With AM05, we obtain for CaZrO₃ (calcium zirconium oxide) (Cmcm) a CBM effective mass of 0.65 m_0.